{"formula": "Al4SbAs3", "sg": "P-43m", "case": "-3% uniaxial strain along [001]", "xc": "SCAN", "effective mass of electrons [mₑ]": 0.18}